orthorhombic LaIrIn4 (Pmma, orthorhombic), (001) slab, thickness t = 14.9 Å
functional: r²SCAN+SOC
density of states within about 0.2 eV of the Fermi level: 0.399 states/eV per atom